First-principles data

| Compound | Space group | Theory | Result |
|---|---|---|---|
| Ba$_{2}$S$_{2}$Se$_{2}$Ti | I4/mmm, No. 139 | r2SCAN+rVV10 | mean atomic volume 26.5 Å³ per atom |
| Ti4SnSbN2 | P-6m2 | r2SCAN | G 66.4 GPa; Young's modulus 174 GPa; lateral contraction ratio ν 0.31; density 6.57 g/cm^3; K 150 GPa; universal anisotropy index A^U 0.58 |
| Fe$_{2}$O$_{9}$Sr$_{3}$Te | P$\bar{3}$c1, No. 165 | r2SCAN+U | mean net atomic charge of Sr from Bader analysis 1.64 e; mean net atomic charge of Fe from Bader analysis 1.91 e; mean net atomic charge of Te from Bader analysis 3.42 e; mean net atomic charge of O from Bader analysis -1.35 e |
| LiPm2OsO6 | P21/c | r2SCAN | Os spin moment magnitude (with SOC, without 4f moments) 1.31 Bohr magnetons |
| BaGaNi | C2/m, No. 12 | r2SCAN+rVV10 | interband contribution to ε$_{2}$ at 3 eV 7.3; interband contribution to ε$_{2}$ at 5 eV 4.5 |
| Y5Pd6 | Cmmm | r2SCAN | interband contribution to ε$_{2}$ at 0.5 eV 51; interband contribution to ε$_{2}$ at 0.75 eV 36; interband contribution to ε$_{2}$ at 1 eV 26; interband contribution to ε$_{2}$ at 1.25 eV 22; interband contribution to ε$_{2}$ at 1.5 eV 18; interband contribution to ε$_{2}$ at 2 eV 16 |
| Rb2LaYTe4 | P2/m | r2SCAN+rVV10 shifted to the HSE06 gap | computed E$_{onset}$ − E$_{g}$ 0.60 eV; E$_{onset}$ (direct absorption, α = 10/μm) 2.86 eV; optical absorption coefficient for vertical transitions at a wavelength of 589 nm 0.00 per μm; ideal solar cell efficiency for a 0.5 μm thick absorber with direct absorption only 7.3 % |
| PSSb | P1, No. 1 | r2SCAN+rVV10 | K/μ 1.54; compressional wave velocity 3.07 km s⁻¹; shear wave velocity 1.81 km s⁻¹; Debye velocity 2.01 km s⁻¹; T$_{Debye}$ 201 K; κ$_{ph}$,min 0.42 W m⁻¹ K⁻¹ |
| Ba7AgBi2O2 | I4/mmm | r2SCAN+rVV10 | occupation n_5p per Ba atom 5.9; barium 5p band centre (filled states only, Fermi level at zero) -14.55 eV; occupation n_4d per Ag atom 9.9; silver 4d band centre (filled states only, Fermi level at zero) -4.47 eV; occupation n_6s per Bi atom 1.8; bismuth 6s band centre (filled states only, Fermi level at zero) -10.60 eV |
| trigonal holmium trihydride | - | r2SCAN | Ho–H nearest-neighbor distance 2.11 Å; nearest-neighbour H–H distance 2.11 Å |
| HgS2O7 | P21/c | r2SCAN | splitting of the top two valence bands 0.00 eV |
| TiAu2Zn | Fm-3m | r2SCAN | interband contribution to ε$_{2}$ at 0.5 eV 32; interband contribution to ε$_{2}$ at 0.75 eV 37; interband contribution to ε$_{2}$ at 1 eV 37; interband contribution to ε$_{2}$ at 1.25 eV 19; interband contribution to ε$_{2}$ at 1.5 eV 14; interband contribution to ε$_{2}$ at 2 eV 11 |
| LaMnO$_{4}$Sr | Cmcm, No. 63 | r2SCAN+U | mean net atomic charge of Sr from Bader analysis 1.58 e; mean net atomic charge of La from Bader analysis 2.11 e; mean net atomic charge of Mn from Bader analysis 1.78 e; mean net atomic charge of O from Bader analysis -1.37 e |
| Au$_{2}$LaY | P4/mmm, No. 123 | r2SCAN | density of states at the Fermi energy 0.65 per eV per atom |
| Cs3K2IrO6 | C2/m | r2SCAN | density of states at the Fermi energy 0.50 per eV per atom |
| YPdAuSi2 | I-4m2 | r2SCAN | interband contribution to ε$_{2}$ at 3 eV 13; interband contribution to ε$_{2}$ at 5 eV 8.1 |